{"formula": "the gas-phase dissociation SbH2(tBu)⁺ → SbH(tBu) + H⁺", "xc": "ωB97M-V//ωB97X-D3(BJ)", "remark": "not checked against measurements", "dissociation energy at 0 K [eV]": 8.07}
{"formula": "gas-phase reaction CH2 → CH + H", "xc": "PBE0-D3(BJ)", "bond dissociation enthalpy at 298 K [kJ/mol]": 440.2, "reaction entropy at 298 K and 1 bar [J/(mol K)]": 102}
{"formula": "PSG with a cation fraction P/(P + Si) of 1/9 (model Si32P4O74)", "case": "one Kr atom, at one cell's lowest site, centred 3.02 Å from the nearest atom of the undisturbed glass, closest contact Kr to O 3.21 Å", "xc": "r2SCAN on r2SCAN+rVV10 geometries", "remark": "not checked against measurements; the glass is a bond-switching model", "solution energy (from the free gas, negative if bound) [eV]": 0.04}
{"formula": "amorphous SiO2 surface with OH at an areal density of 4.1 nm⁻²", "case": "C atom (in a molecule with no bond to the surface; bonded to 2 H and 2 C) of intact adsorbed EtCOOH, coverage 0.69 per nm²", "xc": "r2SCAN ΔSCF on r2SCAN+rVV10 geometries", "remark": "not checked against measurements; one small patch, and a learned potential made the glass; the surface is metastable, as it has a lower form", "core-level C 1s binding-energy shift (relative to C bonded to 2 H and 2 C in gaseous EtCOOH) [eV]": -0.86, "initial-state part of the C 1s shift (relative to C bonded to 2 H and 2 C in gaseous EtCOOH) [eV]": 0.00, "final-state (screening) part of the C 1s shift (relative to C bonded to 2 H and 2 C in gaseous EtCOOH) [eV]": -0.86}